r2SCAN+rVV10 run on Cmcm Pd3S(001) on Pm-3m PrHg(110) finished: work of separation = 3.15 J/m², shortest distance across = 2.75 Å, contact potential = 1.18 eV
r2SCAN+rVV10 run on RuO2(101)/monoclinic ZrO2(110) interface finished: shortest distance across = 2.04 Å, interface dipole = 0.769 eV
r2SCAN+rVV10 run on PdTe(10-10)/TiN(100) interface finished: work of separation = 1.05 J/m², shortest distance across = 2.81 Å, contact potential = 2.14 eV
DFT-r2SCAN run on Si(111) with a Tl overlayer finished: interface energy = 0.767 J/m²
r2SCAN+rVV10 with HSE06 band edges run on F-43m GaP(100) on P43212 ZnP2(001), fit 2 finished: valence offset (film less substrate) = 0.00715 eV, conduction offset (film less substrate) = 0.0947 eV
r2SCAN+rVV10 run on hexagonal NbN(10-11)/MnSe(100) interface finished: shortest distance across = 2.15 Å, interface dipole = -0.343 eV
DFT-r2SCAN run on Bi2ScO6 (P321) finished: energy of formation = -1.73 eV per atom
r2SCAN+rVV10 with HSE06 band edges run on hexagonal NbN(10-12) on CsF(100) (remark: this method failed a lab check: a barrier's change between two metals on one substrate) finished: electron barrier = 1.85 eV, hole barrier = 5.50 eV
r2SCAN+rVV10 run on ScNiBi(100)/ScN(100) interface finished: work of separation = 1.22 J/m², shortest distance across = 1.87 Å, interface dipole = 0.405 eV
r2SCAN+rVV10 with HSE06 band edges run on Li2S(111) on MoSe2(0001) finished: valence offset (film less substrate) = 0.368 eV, conduction offset (film less substrate) = 3.29 eV
r2SCAN+rVV10 run on I-42d CuInSe2(110) on P-1 Te3SeO8(001) finished: work of separation = 0.297 J/m², shortest distance across = 2.18 Å, interface dipole = 1.11 eV
r2SCAN+rVV10 run on Fm-3m Ar(110) on P21/c La2Si2O7(001), fit 2 finished: work of separation = 0.166 J/m², shortest distance across = 3.24 Å, interface dipole = -0.248 eV
r2SCAN+rVV10 run on ThN(100)/Ga2AsP(001) [zincblende (100)] interface finished: shortest distance across = 2.88 Å, interface dipole = -1.30 eV
DFT-r2SCAN run on amorphous SiO2/HfO2 with a mixed-oxide dipole layer (50% Ho, 50% Sc) (remark: a learned potential made the glass) finished: threshold shift = -0.095 V, added thickness = 2.26 Å, energy per cation from its crystalline oxide = 0.073 eV
DFT-r2SCAN run on CuGeAs2 (I-42d) finished: energy of formation = -0.02 eV per atom
r2SCAN+rVV10 run on DyH2(111)/tetragonal HfO2(101) interface finished: shortest distance across = 2.09 Å, interface dipole = -0.505 eV
r2SCAN+rVV10 with HSE06 band edges run on P6/mmm YSi2(11-20) on P63mc PbI2(0001) [4H polytype] (remark: this method failed a lab check: a barrier's change between two metals on one substrate) finished: electron barrier = -0.522 eV, hole barrier = 2.72 eV
r2SCAN+rVV10 run on monolayer PbI2 on HfTe2 finished: unrelaxed work of separation = 0.180 J/m², spacing = 3.71 Å, work function of the contact = 4.88 eV, change of vacuum level on adding the sheet = -0.0723 eV
r2SCAN+rVV10 run on V2MoO8(100)/Si(111) interface, coincidence cell 3 finished: work of separation = 2.61 J/m², shortest distance across = 1.65 Å, interface dipole = 1.73 eV
r2SCAN+rVV10 with HSE06 band edges run on LiZnN(110) on trigonal SiO2(01-11) finished: valence offset (film less substrate) = 4.04 eV, conduction offset (film less substrate) = -1.92 eV
HSE06 with spin–orbit coupling run on interface of Zn0.375Cd0.625Se with Zn0.375Cd0.3125Mg0.3125Se, (001) orientation, at the in-plane lattice constant of InP finished: electron barrier from the first layer into the second = 0.396 eV, hole barrier from the first layer into the second = 0.262 eV, calculated first layer's gap = 1.62 eV, calculated second layer's gap = 2.28 eV
r2SCAN+rVV10 run on Ti5Si4(100)/NaErS2(0001) interface finished: shortest distance across = 2.61 Å, interface dipole = 2.71 eV
r2SCAN+rVV10 with HSE06 band edges run on LiNbO2(0001) on tetragonal GeO2(101) finished: valence offset (film less substrate) = 3.41 eV, conduction offset (film less substrate) = 2.02 eV
DFT-r2SCAN run on LaSi (Cmcm) finished: bulk modulus = 66 GPa